First-principles data

| Compound | Symmetry | System | Theory | Remark | Result |
|---|---|---|---|---|---|
| rock salt magnesium oxide | - | Mg vacancy neighboring B incorporated on the Mg sublattice | HSE06 | shallow levels aren't counted | highest stable charge state 2 e; minimum stable defect charge q -1 e |
| cubic Nd3Au3Bi4 | I-43d | (211) face, terminated by Bi over Nd and, on the other side, terminated by Nd over Bi | r2SCAN+rVV10 | - | surface energy γ̄ (mean of top and bottom surfaces) 1.07 J m⁻²; directionally averaged mean tensile surface stress f 0.9 N/m |